Crystal, Symmetry, Case, Theory, Remark, Result
In2CrAlO6, "R3, No. 146", -, PBEsol+DMFT, -, largest paramagnetic-state d-shell local moment at long times 2.928 μ_B; largest unscreened (instantaneous) d-shell local moment 3.061 μ_B
Zr5MnSb2, "I4/mcm, No. 140", "(100) slab, 11.0 Å film", PBEsol+DMFT, -, largest paramagnetic-state d-shell local moment at long times 0.551 μ_B; largest unscreened (instantaneous) d-shell local moment 2.048 μ_B; quasiparticle mass enhancement 1.191
CuPN2, "I-42d, No. 122", "substitutional ruthenium on the copper site, 25% Ru", PBEsol+DMFT, -, largest paramagnetic-state d-shell local moment at long times 0.828 μ_B; largest unscreened (instantaneous) d-shell local moment 1.296 μ_B
YPd2Sn, P63/mmc, -, PBEsol+DMFT, -, largest paramagnetic-state d-shell local moment at long times 0.000 μ_B; largest unscreened (instantaneous) d-shell local moment 0.714 μ_B; quasiparticle mass enhancement 1.008
VCr2Co5, "I4/mmm, No. 139", -, PBEsol+DMFT, -, largest paramagnetic-state d-shell local moment at long times 0.496 μ_B; largest unscreened (instantaneous) d-shell local moment 2.072 μ_B; quasiparticle mass enhancement 1.499
BaCuTeO6, "P312, No. 149", "(11-20) slab, 5.1 Å film", PBEsol+DMFT, -, largest paramagnetic-state d-shell local moment at long times 0.041 μ_B; largest unscreened (instantaneous) d-shell local moment 0.816 μ_B; quasiparticle mass enhancement 1.012
MoSi2, Pnma, "(001) surface, 4.2 Å film", PBEsol+DMFT, -, largest paramagnetic-state d-shell local moment at long times 0.149 μ_B; largest unscreened (instantaneous) d-shell local moment 1.752 μ_B; quasiparticle mass enhancement 1.126
VNbMo2O10, "P4mm, No. 99", -, PBEsol+DMFT, -, largest paramagnetic-state d-shell local moment at long times 0.626 μ_B; largest unscreened (instantaneous) d-shell local moment 1.592 μ_B
FeCo2PtN, "P4/mmm, No. 123", "neutral hydrogen interstitial, 30-atom cell", PBEsol+DMFT, -, largest paramagnetic-state d-shell local moment at long times 2.474 μ_B; largest unscreened (instantaneous) d-shell local moment 2.746 μ_B
W2Pt4Ni3, C2/m, "(100) surface, 8.1 Å film", PBEsol+DMFT, -, largest paramagnetic-state d-shell local moment at long times 0.410 μ_B; largest unscreened (instantaneous) d-shell local moment 1.041 μ_B; quasiparticle mass enhancement 1.415
RuIr2Co, I4/mmm, "(100) surface, 5.6 Å film", PBEsol+DMFT, -, largest paramagnetic-state d-shell local moment at long times 0.779 μ_B; largest unscreened (instantaneous) d-shell local moment 1.673 μ_B; quasiparticle mass enhancement 1.492
Cu2Cr3TaS8, "P2/m, No. 10", "substitutional cobalt on the copper site, 1 in 4", PBEsol+DMFT, not the ground state, largest paramagnetic-state d-shell local moment at long times 3.060 μ_B; largest unscreened (instantaneous) d-shell local moment 3.304 μ_B
Y4FeZn3, "P4/mmm, No. 123", "neutral zinc-on-yttrium antisite (8-fold site), 32-atom cell", PBEsol+DMFT, -, largest paramagnetic-state d-shell local moment at long times 1.990 μ_B; largest unscreened (instantaneous) d-shell local moment 2.412 μ_B
γ-Nb4N3, "I4/mmm, No. 139", "substitutional cobalt on the niobium site (4-fold site), 12.5% Co", PBEsol+DMFT, -, largest paramagnetic-state d-shell local moment at long times 1.122 μ_B; largest unscreened (instantaneous) d-shell local moment 1.631 μ_B
AgLiMnAsTe4, "I-4, No. 82", -, PBEsol+DMFT, -, largest paramagnetic-state d-shell local moment at long times 4.606 μ_B; largest unscreened (instantaneous) d-shell local moment 4.654 μ_B
Nb3Te, Pm-3n, -, PBEsol+DMFT, -, largest paramagnetic-state d-shell local moment at long times 0.059 μ_B; largest unscreened (instantaneous) d-shell local moment 1.736 μ_B; quasiparticle mass enhancement 1.100
RuFe2Ga, F-43m, -, PBEsol+DMFT, -, largest paramagnetic-state d-shell local moment at long times 2.488 μ_B; largest unscreened (instantaneous) d-shell local moment 2.734 μ_B
Mo3Ru, "Pm-3n, No. 223", -, PBEsol+DMFT, -, largest paramagnetic-state d-shell local moment at long times 0.155 μ_B; largest unscreened (instantaneous) d-shell local moment 1.770 μ_B
TaMnPt2, "P4/mmm, No. 123", -, PBEsol+DMFT, -, largest paramagnetic-state d-shell local moment at long times 2.095 μ_B; largest unscreened (instantaneous) d-shell local moment 2.747 μ_B
Ti2FeIr2PdAl2, "P-4m2, No. 115", -, PBEsol+DMFT, -, largest paramagnetic-state d-shell local moment at long times 0.644 μ_B; largest unscreened (instantaneous) d-shell local moment 1.782 μ_B
Ni9ZnSb2, "P4/mmm, No. 123", -, PBEsol+DMFT, -, largest paramagnetic-state d-shell local moment at long times 0.276 μ_B; largest unscreened (instantaneous) d-shell local moment 1.007 μ_B
ErRu2Sn, I4/mmm, -, PBEsol+DMFT, -, largest paramagnetic-state d-shell local moment at long times 0.134 μ_B; largest unscreened (instantaneous) d-shell local moment 1.442 μ_B; quasiparticle mass enhancement 1.163
MoOCl4, "I4, No. 79", "substitutional phosphorus on the oxygen site, 1 in 4", PBEsol+DMFT, -, largest paramagnetic-state d-shell local moment at long times 0.455 μ_B; largest unscreened (instantaneous) d-shell local moment 1.730 μ_B
Hf2NbMn8Al, "P3m1, No. 156", "substitutional scandium on the hafnium site (next to 3 Al, 12 Mn and 1 Nb), 1 in 6", PBEsol+DMFT, -, largest paramagnetic-state d-shell local moment at long times 0.736 μ_B; largest unscreened (instantaneous) d-shell local moment 2.152 μ_B